First-principles data

We ran the RPA on the spins' coupling (on r2SCAN+U's orbitals) on Fe1 Li2 O4 Si1 (space group Pmn2_1, orthorhombic) (remark: too small to rank the orders) and found that its FM stabilisation energy in the random-phase approximation (RPA) is -4 meV per magnetic atom.

We ran DFT (r2SCAN) on the zirconium rhenium oxide Zr9Re4O3 (space group P6_3/mmc, hexagonal) and found that its formation enthalpy is -1.30 eV per atom.

When NaCaCl3 (space group R-3) is calculated with diffusion Monte Carlo on cohesion (with LDA's fixed nodes, against r2SCAN+rVV10), the ΔE_coh (DMC − DFT) is -0.12 eV per atom.

We ran DFT (r2SCAN) on a (201)-oriented surface of intermetallic Zr2Co2In (space group P4/mbm, tetragonal) and found that its γ_surf is 1.76 J/m².

When a (110)-oriented surface of intermetallic Ti2CoNi (space group Fm-3m, cubic) is calculated with DFT (r2SCAN), the E_vac − E_F is 4.13 eV.

When double perovskite NiMnSc2O6 is calculated with r2SCAN+U, the bulk modulus B_0 is 201 GPa.

When a (112)-oriented surface of intermetallic BaAu2Cd5 (space group Immm, orthorhombic) is calculated with DFT (r2SCAN), the γ_surf is 0.65 J/m².

We ran DFT (r2SCAN) on the strontium scandium fluoride SrSc2F8 (space group I-42m, tetragonal) and found that its elastic shear modulus is 13 GPa and its Young's modulus of elasticity is 36 GPa.

When a (310)-oriented surface of orthorhombic I (space group Cmce, orthorhombic) is calculated with r2SCAN+rVV10 (remark: perhaps lowered by a distortion), the γ_surf is 0.14 J/m².

We ran derived from diffusion Monte Carlo on cohesion (with LDA's fixed nodes) and from the RPA on formation and cohesion (on r2SCAN's orbitals) on the calcium aluminum oxide Ca3Al2O6 (space group I4/mmm, tetragonal) and found that its RPA underestimate of E_coh is 0.27 eV per atom.

When intermetallic Fe6Ga (space group C2/m, monoclinic) is calculated with DFT (r2SCAN), the bulk modulus B_0 is 163 GPa.

We ran derived from the RPA on the volume (on r2SCAN's orbitals) on the thorium ruthenium boride ThRu2B2 (space group Fddd, orthorhombic) and found that its Th mass concentration at the RPA equilibrium volume is 5.20 g/cm3.

We ran hybrid DFT (HSE06) on N2 O3 Ti3 (space group Cmcm, orthorhombic) and found that its theoretical direct band gap is 2.90 eV, its D_calc is 4.03 g/cm3 and its energy relative to competing phases is 13 meV/atom.

We ran PBEsol+DMFT at 600 K with a fixed double counting, paramagnetic on TaNiTe5 (space group Cmcm) and found that its E_g (DMFT, paramagnetic) is 0.0 eV, its m*/m_DFT from DMFT is 1.10, its electronic specific heat coefficient γ per formula unit from dynamical mean-field theory is 4.3 mJ/(mol K²), its largest instantaneous local magnetic moment along one axis from DMFT is 1.00 μ_B and its maximum single-axis long-lived local moment of the paramagnetic phase from DMFT is 0.10 μ_B.

When full-Heusler Co2CrAl is calculated with DFT (r2SCAN), the volume is 11.4 A^3/atom.

When the niobium sulfide Nb2S (space group C2/m, monoclinic) is calculated with PBEsol+DMFT at 600 K with a fixed double counting, the DMFT magnetic-ion character of the band-edge states (lesser of the two edge values, 0 if there is no gap or a broad band defines it) is 0.00 %.